Simulation summary

We ran r2SCAN with HSE06's shift on a-As0.35Se0.34S0.31 (remark: a learned potential made the glass) and found that its refractive index at 1550 nm is 2.641.

We ran r2SCAN with HSE06's shift on amorphous Ge15S85 (remark: a learned potential made the glass) and found that its refractive index at 1550 nm is 2.059.

When a-Se-Sb-Ge (20 at.% Sb and 10 at.% Ge, balance Se) is calculated with r2SCAN with HSE06's shift (remark: a learned potential made the glass), the refractive index at 1550 nm is 2.886.

We ran r2SCAN with HSE06's shift on a-As0.42Te0.4Ge0.18 (remark: a learned potential made the glass) and found that its refractive index at 1550 nm is 3.861.

When a-Sb0.6Se0.35As0.05 is calculated with r2SCAN with HSE06's shift (remark: a learned potential made the glass), the refractive index at 1550 nm is 5.013.

We ran r2SCAN with HSE06's shift on a-Se0.39Te0.39Ge0.22 (remark: a learned potential made the glass) and found that its refractive index at 1550 nm is 3.300.

When a-Se0.51As0.33Sb0.16 is calculated with r2SCAN with HSE06's shift (remark: a learned potential made the glass), the refractive index at 1550 nm is 3.228.

We ran r2SCAN with HSE06's shift on amorphous Ge25Ga22Te53 (remark: a learned potential made the glass) and found that its refractive index at 1550 nm is 3.889.